First-principles data

| Compound | Symmetry | Functional | Remark | Formation energy [eV per atom] |
|---|---|---|---|---|
| Mg2AgSn2 | I41/amd, #141 | SevenNet-0 (machine-learned potential) | doubtful: it relaxed to a cell whose proportions differ from the given one's by over 8% | -0.14 |
| Mn5Ir4Pd11B | P4/mmm, #123 | DFT-PBE | - | -0.12 |